DFT results

| formula | space group | functional | result |
|---|---|---|---|
| monoclinic Rh₇V₃ | C2/m | DFT (r2SCAN) | interband ε2 (0.5 eV) 94; interband ε2 (0.75 eV) 68; interband ε2 (1 eV) 75; interband ε2 (1.25 eV) 70; interband ε2 (1.5 eV) 65; interband ε2 (2 eV) 55 |
| tetragonal Ag₄Ca₅Sn | P4/mmm | DFT (r2SCAN) | interband ε2 (3 eV) 5.3; interband ε2 (5 eV) 3.4 |
| hexagonal InSn₃ | P6̄m2 | DFT (r2SCAN) | interband ε2 (0.5 eV) 165; interband ε2 (0.75 eV) 116; interband ε2 (1 eV) 77; interband ε2 (1.25 eV) 63; interband ε2 (1.5 eV) 32; interband ε2 (2 eV) 16 |
| hexagonal AgCa₃In₃Si₂ | P6̄2m | DFT (r2SCAN) | interband ε2 (3 eV) 15; interband ε2 (5 eV) 4.8 |